C54 titanium digermanide (0 0 1) surface, 4.4 Å thin film by DFT-PBEsol → γ_surf 1.6 J m⁻²
sodium cuprate(III) (space group C2/m), (0 1 0) face, 8.3 Å thin film by DFT-PBE → VBM depth below vacuum 4.1 eV
Hf2ZrSe4Te2 (space group C2/m), sheet, 1 layer by vdW-DF-cx → vacuum work function 5.0 eV
palladium(II) fluoride (0 0 1) surface (space group Pa-3), 10.5 Å thin film by DFT-PBE (remark: doubtful: the cells may differ in a second way, such as a distortion that only some of them made, so their differences needn't come from the stated change) → E_vac − E_CBM 6.1 eV
RuCoPd2Si8 (space group P2/m), neutral Si-on-Pd antisite (site 1 of 2), 24-atom cell by DFT (LDA) → mean radial displacement of the defect's first coordination shell (positive outward) 0.035 Å, max. displacement of host atoms 0.056 Å
Ti2HgSn (space group Pmmm) by PET-OMat-S (machine-learned potential) → mean atomic volume 19 Å³/atom
Sb4As3Br3 (space group C2/m), 2D sheet, 2 ML by DFT (LDA) → vacuum work function 5.1 eV
VMoGe4 (space group P21/m), (100) surface, 6.3 Å film by DFT-PBEsol → γ_surf 1.9 J m⁻²
Mo3SnS8 (space group P-6m2) by r2SCAN+D3(BJ) → density of states N(E) averaged over approximately EF ± 0.4 eV 0.044 states/eV per atom
WAsBr (space group P6_3mc), 2D sheet, 1-layer by PBE0@PBE → calculated bandgap 2.1 eV
hcp ruthenium (10-10) surface (space group P6_3/mmc), 9.3 Å thin film by PET-OMat-S (machine-learned potential) → γ_surf 2.8 J m⁻²
In4PAs2Sb (space group R3m) by DFT-PBEsol → calculated energy of the lowest unoccupied state relative to the highest occupied state 0.000 eV
Ga2Al3 (space group Immm), (010) surface, 6.2 Å film by PET-OMAD-S (machine-learned potential) → γ_surf 0.8 J m⁻²
Al5PAs4 (space group I-4), neutral Al vacancy defect (next to 4 As), calculated in a cell of 30 atoms by DFT-r2SCAN (remark: doubtful: the moment doesn't fit the electron count, so bands are partly filled on this k-mesh) → calculated width of the largest electronic gap close to EF 1.298 eV, calculated energy of the lowest unoccupied state relative to the highest occupied state 0.000 eV
SrZn2N2 (1 1 0) surface (space group P2/m), 5.1 Å thin film by DFT-PBEsol → density of states N(E) averaged over approximately EF ± 0.2 eV 0.063 states/eV per atom
B3 aluminum phosphide (1 1 0) surface, 11.6 Å thin film by DFT-PBEsol → γ_surf 1.0 J m⁻²
nickel cobalt sulfide (space group I4_1/amd), neutral Co vacancy defect, calculated in a cell of 28 atoms by DFT-PBEsol → density of states N(E) averaged over approximately EF ± 0.4 eV 0.644 states/eV per atom
TiNbSi4 (space group F222) by DFT-PBE → lattice parameter a 4.827 Å, b-axis length 8.347 Å, c-axis lattice parameter 8.633 Å, D_calc 4.834 g cm⁻³, mean nearest-neighbour distance 2.552 Å, shortest nearest-neighbor distance 2.534 Å
zinc-blende gallium phosphide (space group F-43m) by DFT-PBEsol → ε(0) 13 [expt.: static permittivity = 11.1 (cubic)]
In2TaVO8 (space group Amm2) by LDA+U (remark: doubtful) → reciprocal of the direction-averaged inverse hole effective mass 2.268 m_0
MnCoNi2 (space group Pmmm) by MEAM (force field) (remark: not the ground state) → G_Hill 72.24 GPa, E_VRH 191.4 GPa, Poisson's ratio νH in the Hill approximation 0.325, isotropic aggregate VP 5.726 km s⁻¹, transverse elastic wave velocity in the polycrystal 2.918 km s⁻¹, Debye temperature (elastic) 433.6 K
Ge4H, sheet, with Br for the outermost H by DFT-PBEsol → E_vac − E_CBM 5.2 eV
cubic double perovskite barium zinc tungstate, neutral Zn vacancy defect, calculated in a cell of 40 atoms by DFT-PBE (remark: doubtful: the moment doesn't fit the electron count, so bands are partly filled on this k-mesh) → total spin magnetic moment of the cell 1.877 μ_B, highest spin magnetic moment among all atomic sites 0.166 μ_B
HfSn3O8 (0 1 0) surface (space group Cmmm), 6.9 Å thin film by DFT-PBE → VBM depth below vacuum 7.6 eV